Experiment gives SiO2 (phase not stated) an electron affinity of 0.9 eV. With DFT (r2SCAN), we obtain for the (100) surface of stishovite (SiO₂) [P4₂/mnm] (6.3 Å thick) an electron affinity χ of 3.6 eV. Calculations on the (010) surface of orthorhombic AlIn₂As₃ [Imm2] (12.6 Å thick) with DFT (LDA) yield an electron affinity χ of 4.4 eV. Calculations on the (112̄0) surface of trigonal FeNaO₆I [P312] (5.0 Å thick) with DFT (r2SCAN) yield an electron affinity χ of 5.5 eV. With SG4, we obtain for a sheet of AuTlBr4 [C2/m] (4 layers) an electron affinity χ of 5.7 eV.